[optB88-vdW] TaNbWS6 (Cm), sheet, 1 layer: conduction band minimum below the vacuum level = 5.86 eV
[HSE06@PBE] B1 lithium bromide(001) surface, 8.3 Å film: ionisation energy = 7.39 eV
[HSE06@PBE] SnZnSe2 (R3m): calculated band-gap energy = 0.63 eV
[DFT (PBE)] GeSi5 (I-4m2), neutral Si vacancy (site 1 of 3), 30-atom cell (remark: doubtful: the moment doesn't fit the electron count, so bands are partly filled on this k-mesh): net spin magnetization integrated over the cell = 0.958 μB, largest atomic spin magnetic moment = 0.087 μB
[DFT (PBEsol)] Mn2Fe3, (001) film, about 13 Å thick ({310} on the underlying cubic axes), with Pd for the outermost Mn: average nearest-neighbor distance = 2.414 angstrom, thickness d from the bottommost to the topmost atom = 12.82 angstrom, minimum distance d_min from a substitution site to any atom in the rest of the slab = 2.531 angstrom
[DFT (PBE)] Pb3SSe2(001) surface (Immm), 6.5 Å film: work function = 4.48 eV
[MACE-MPA-0 (machine-learned potential)] B2 nickel monoaluminide(110) surface (Pm-3m), 16.4 Å film: surface energy = 1.57 J m⁻²
[HSE06@PBE] zinc blende cadmium selenide(110) surface, 4.3 Å film: calculated band-gap energy = 2.69 eV [measured: bulk CdSe (sphalerite, F-43m): band gap 1.7 eV (300 K, direct)]